Compound & Symmetry & Functional & Result \\
\hline
KNaTeO3 & P-3 & r²SCAN shifted to the HSE06 gap & onset of direct absorption at 1 per μm 5.00 eV; calculated onset above band gap 0.31 eV; onset of direct absorption at 10 per μm 5.11 eV; direct absorption at 589 nm 0.00 per μm; efficiency of an ideal solar cell 0.5 μm thick by direct absorption 0.0 % \\
AcIO5 & C2/c & r²SCAN + SOC & valence spin splitting 0.00 meV; valence spin splitting coefficient α 0.00 eV Å; conduction spin splitting 0.00 meV; conduction spin splitting coefficient α 0.00 eV Å \\